DFT results

Q: What does r2SCAN give for Nb2Mn3Ge (niobium manganese germanide) (P6_3/mmc, No. 194)?
A: The net spin moment is 0.0 μB/atom.

Task: estimate the r2SCAN result for the Cu-Au compound Cu3Au8 (C2/m, No. 12).
Answer: ε1 at 633 nm -9.1 and imaginary dielectric function ε2(633 nm) 6.9